DFT results

Task: estimate the r2SCAN result for a neutral Zr-on-In antisite in Zr2PdCu3In2 (P-4m2) (32-atom cell) (remark: doubtful: the result may have an error that comes from the set-up or the analysis).
Answer: mean radial shift ⟨Δr⟩ of the defect's first neighbours (negative if inward) -0.010 Å

Q: What does HSE06 give for Zr6InC (R-3)?
A: The calculated bandgap is 0.00 eV.

Q: What does SOGGA11 give for a neutral Se vacancy in Y8SbTe4Se3 (R-3m) (32-atom cell)?
A: The DOS within ~0.4 eV of EF is 0.529 states/eV per atom.

Q: What does rev-vdW-DF2 give for a MgRh2Bi4(10-11) slab (R-3m) (d_slab = 11.6 Å)?
A: The work function is 4.19 eV.

Task: estimate the r2SCAN result for a TiNi5Cu2(100) slab (I4/mmm) (d_slab = 9.0 Å).
Answer: DOS within ~0.2 eV of EF 0.766 states/eV per atom

Q: What does HSE06 give for indium-site silicon (Si(In)) (site 5 of 5) in In7GaS8 (Pm) (doped with 14.3% silicon)?
A: The calculated max. energy gap near EF is 1.058 eV and the calculated electronic gap between occupied and empty levels is 0.000 eV.

Q: What does MS1 give for Tl2CrFeF6 (I4/mmm)?
A: The maximum atom-resolved spin moment is 3.734 μ_B.

Task: estimate the PBEsol result for the neutral aluminum vacancy (V(Al)) (10-fold site) in Y3Ru2Al9 (Immm) (42-atom supercell, referenced to the pure elements).
Answer: formation enthalpy 2.02 eV

Q: What does HSE06 give for the (110) surface of BaCa2Au2 (Cmc21) (8.3 Å film) (remark: doubtful: it includes the strain energy of another functional's geometry)?
A: The surface energy γ is 0.58 J/m^2.

Task: estimate the DD-r2SCANH result for MgCd5Te6 (P-4m2).
Answer: calculated max. energy gap near EF 2.059 eV and calculated electronic gap between occupied and empty levels 2.059 eV

Q: What does r2SCAN give for a Pt2Sn3(10-11) slab (R-3c) (d_slab = 8.3 Å)?
A: The surface energy γ is 1.00 J/m^2.

Q: What does r2SCAN give for Co3AuSb12 (R-3)?
A: The DOS within ~0.4 eV of EF is 0.419 states/eV per atom.

Task: estimate the r2SCAN result for W substituting for Sc (14-fold site) in Sc4PtCu2Ga (R-3m) (1 in 16).
Answer: cell length a 4.598 Å, unit cell dimension c 22.78 Å, avg. dopant–NN distance (14 neighbors) 2.955 Å and volume change per atom -1.146 %

Task: estimate the r2SCAN result for the (10-10) surface of Sr6Pt2Au (P-31m) (12.9 Å film) (remark: doubtful).
Answer: DOS within ~0.2 eV of EF 0.494 states/eV per atom

Task: estimate the r2SCAN+D3(BJ) result for a neutral Te-on-Hf antisite (3-fold site) in Hf3S4Te2 (P-3m1) (36-atom cell).
Answer: mean radial shift ⟨Δr⟩ of the defect's first neighbours (negative if inward) 0.073 Å and largest displacement of a host atom 0.180 Å

Task: estimate the HSE06 result for a bct Sn(001) slab (I4/mmm) (d_slab = 11.8 Å) (remark: doubtful).
Answer: DOS within ~0.2 eV of EF 0.519 states/eV per atom

Task: estimate the HSE06 result for the neutral lead vacancy (V(Pb)) in Pb2CdS3 (P-3m1) (24-atom supercell, referenced to the pure elements) (remark: doubtful: it includes the strain energy of another functional's geometry).
Answer: formation enthalpy 2.53 eV

Task: estimate the r2SCAN result for iron-site ruthenium (Ru(Fe)) in Mg2Fe3P (R-3m) (1 out of 12) (remark: not the ground state).
Answer: cell length a 4.987 Å, unit cell dimension c 11.36 Å, avg. dopant–NN distance (12 neighbors) 2.666 Å and volume change per atom 1.444 %

Task: estimate the SOGGA result for Nb8Au (I4/mmm).
Answer: DOS within ~0.2 eV of EF 0.889 states/eV per atom

Task: estimate the r2SCAN+D3(BJ) result for SnS2 (P42/nmc).
Answer: Voigt–Reuss–Hill shear modulus 14.61 GPa, Hill-averaged Young's modulus 37.42 GPa, C11 106.0 GPa, C12 3.53 GPa, C13 16.20 GPa and C33 24.09 GPa

Task: estimate the LDA result for CaCu2As2 (P-3m1) (remark: doubtful: it includes the strain energy of another functional's geometry).
Answer: ΔHf -0.43 eV/atom

Task: estimate the HSE06 result for tin-site lead (Pb(Sn)) in YRh2Sn (P4/mmm) (1 out of 8).
Answer: DOS within ~0.4 eV of EF 0.472 states/eV per atom

Task: estimate the HSE06 result for the (001) surface of Ag4Cu5 (P-1) (5.8 Å film) (remark: doubtful).
Answer: work function 4.03 eV

Q: What does r2SCAN give for the (010) surface of ScRh6Ga5 (Cmmm) (19.2 Å film)?
A: The average nearest-neighbor distance ⟨dNN⟩ is 2.567 Å, the vertical distance between the film's topmost and bottommost nuclei is 17.52 Å and the minimum nearest-neighbour distance is 2.521 Å.